Calculated properties

A Ga atom (bonded to 4 O and 1 H; to 5 O without the defect; 1.81 Å from the defect) at an O vacancy holding two H (charge 0; as two H on metals; the missing O was bonded to 3 Ga; nearest metals Ga at 1.8 Å, Ga at 1.8 Å, Ga at 2.5 Å, Ga at 3.1 Å and Ga at 3.5 Å) in am-Ga2O3 was studied in LAK on r2SCAN geometries (remark: such values missed their lab check; a learned potential made the glass), where its NQCC C_Q for Ga-71 equals -15.9 MHz.
Within CCSD(T)//ωB97X-D3(BJ), H⁺ ejection from gaseous CF3CH=CHCF3 under electron impact (products: CF3CHCCF3 + H⁺ + 2 e⁻) (parent molecule: (E)-1,1,1,4,4,4-hexafluoro-2-butene) is found to have a thermodynamic threshold (T = 0 K) of 18.52 eV.
the sublimation Ti2(OiPr)6Cl2(s) → Ti2(OiPr)6Cl2(g) (crystalline molecular solid of P43212 symmetry, 4 formula units per primitive unit cell) was studied in r2SCAN+rVV10//rev-vdW-DF2 (remark: the same calculation in rev-vdW-DF2 missed its lab check on differences between like compounds), where its static energy of sublimation ΔE_sub, phonons and molecular vibrations excluded equals 139.2 kJ/mol and its sublimation enthalpy ΔH_sub at 298 K equals 136.1 kJ/mol.
Cu2HfP2 (space group P-3m1) (cell and coordinates from the r²SCAN meta-GGA) was studied in HSE06, where its vF (Fermi-surface average) equals 7.03 ×10⁵ m/s.
Within HSE06 on r2SCAN geometries, an O atom (bonded to 2 In and 1 Ga; 3.96 Å from the defect) at interstitial H (charge -1; as H on metal; nearest metals In at 1.8 Å, Zn at 2.0 Å, Zn at 2.5 Å, Ga at 3.2 Å and Zn at 3.2 Å) in amorphous InGaZnO4 (cooled at 270 K/ps) (remark: such values missed their lab check; a learned potential made the glass; usually not the lowest form at this charge; includes a lasting rearrangement of the glass) is found to have a ¹⁷O quadrupole coupling C_Q (eQV_zz/h) of 5.82 MHz.
Within r2SCAN-D4//ωB97X-D3(BJ), the gas-phase dissociative electron attachment e⁻ + MoCl5(NHtBu) → MoCl5 + NHtBu⁻ (remark: not checked against measurements; the neutral has a lower form) is found to have a thermodynamic threshold (T = 0 K) of 0.86 eV.
Within harmonic transition-state theory on RPBE//rev-vdW-DF2, O2* → 2 O* on acac-precovered Ru(0001) (1.9 acac/nm²) (1.59 nm² cell, acac: acetylacetonate) (remark: an adsorbed state may be short-lived; no saddle, as the path falls straight to the products) is found to have a log10 of the forward rate constant in s⁻¹ at 200 °C of 12.4, a log10 of the forward rate constant in s⁻¹ at 300 °C of 12.5 and a log10 of the forward rate constant in s⁻¹ at 400 °C of 12.5.
A surface O atom (bonded to 2 Hf, and to Si of the adsorbate; 0.1 Å above the adsorbate-free surface's top heavy atom) beside reacted SiMe3Cl (split into C3H9Si (on O) and Cl (on Hf)) on bare, unpassivated (001) surface of the monoclinic polymorph of HfO2 (surface coverage 0.95 nm⁻²) was studied in r2SCAN+rVV10 (remark: the surface is metastable, as it has a lower form; other products may be lower), where its min. O-Hf bond distance equals 2.07 angstrom, its largest bonded O–Hf distance equals 2.26 angstrom and its surface–adsorbate O–Si bond length equals 1.70 angstrom.
Within PBEsol, Si randomly substituted for Ta in tantalum heminitride (Ta2N) (space group P-3m1) (concentration 18% on the tantalum sublattice, 12.1 per 100 sites overall) (remark: the lattice partly rebuilt itself on relaxing; a cell changed shape, which a film might not allow) is found to have a crystal density of 13.6 g cm⁻³ and a volume dilatation referred to a perfect lattice of as many sites (uncertain by no less than 0.5 percentage points) of -1.3 %.
Within r2SCAN-D4//PBE0-D3(BJ), the gas-phase reaction BBr3(C2H4) → BBr3 + C2H4 (remark: this method missed its lab check; a ligand is only loosely held) is found to have a bond dissociation enthalpy at 298 K of 5.5 kJ/mol.
Within LC-ωPBE-D3(BJ)/SMD//B3LYP-D4, the aqueous oxidation of the Si-Si bond of Si(SiH3)2(OH)-SiH3 (a cluster model of silicon) by peracetic acid with HF (3 further explicit waters, etchant at 1 mol/L, its parts already together, multistep oxidation) (remark: this method missed its lab check) is found to have a largest free energy barrier at 25 °C measured from the reactants or any preceding minimum of 102.0 kJ/mol and a decadic logarithm of the Eyring–Polanyi rate per bond in s⁻¹ at 25 °C with the pre-formed etchant complex at 1 mol dm⁻³ of -5.1.
Within RPBE//rev-vdW-DF2, SiCl2SiCl3 adsorbed on the silicon-terminated (112) face of tetragonal MoSi2 already covered with 7.3 nitrogen atoms per square nanometer (A = 1.24 nm²) (remark: the same calculation in rev-vdW-DF2 missed its lab check on clean surfaces; the surface itself rearranges; the layer has a lower arrangement that the search missed; may include a further rebuilding of the surface) is found to have an energy of formation from HCl(g), SiH4(g) and H2(g) of -3.26 eV and a change in adsorbate binding energy from the clean surface (positive = weakened, negative = strengthened) of 0.50 eV.
Al(CH3)3 adsorbed on the Al-terminated (100) face of RuAl after preadsorption of 2.8 CH3 species per nm² (A = 1.07 nm²) was studied in RPBE//rev-vdW-DF2 (remark: the same calculation in rev-vdW-DF2 missed its lab check on clean surfaces), where its energy of adsorption (negative = exothermic) equals -0.40 eV and its change in adsorbate binding energy from the clean surface (positive = weakened, negative = strengthened) equals 0.15 eV.
the gas-phase dissociative electron attachment e⁻ + SiH(OEt)3 → Si(OEt)3 + H⁻ was studied in B2GP-PLYP-D3(BJ)//ωB97X-D3(BJ) (remark: not checked against measurements), where its thermodynamic threshold (T = 0 K) equals 3.54 eV.
Within RPBE//rev-vdW-DF2, AlH3F* -> AlH3* + F* on γ-TiAl(110) with Al termination (remark: a bond is so stretched that an adsorbate may be little more than its pieces; the barrier may be far too high, as the path may not begin at the reactant's lowest pose) is found to have an activation energy from the adsorbed reactant of 0.86 eV.
hydroxylated bixbyite In2O3(111), with 3.4 bridging OH per nm², after replacing 1.1 OH per nm² by Cl (1.78 nm² cell) was studied in HSE06//r2SCAN+rVV10, where its modification-induced vacuum level shift, measured against the potential deep inside the slab equals 0.73 eV.